Computed values

[GGA-PBE] HfZrCN (space group R3m, No. 160): electronic DOS in a window of about ±0.4 eV centered on the Fermi energy = 0.235 states/eV per atom
[GGA-PBE] Hg2ZnS2Se (space group P3m1), (11-20) surface, 6.2 Å film: surface formation energy = 0.17 J m⁻²
[DFT-LDA] BeZnO₂(112̄0) surface (space group P3m1, No. 156), 5.9 Å thick film: electron affinity = 4.02 eV
[SevenNet-l3i5 (machine-learned potential)] Mg₈ZnCdO₁₀ (space group R3̄m, No. 166): incompressibility = 146 GPa